Simulation summary

We ran r²SCAN with HSE06 band edges on a F-for-O substitution in monoclinic WO<sub>3</sub> in P2<sub>1</sub>/c, no. 14 (on the 4e site with 2 W neighbours at a mean 1.91 Å, with the pure elements as reservoirs) (remark: not checked against measurements) and found that its defect formation enthalpy with the Fermi energy at midgap is -2.25 eV and its q minimizing the formation energy E<sub>f</sub>(q) at E<sub>F</sub> = E<sub>g</sub>/2 above the VBM is 1 e.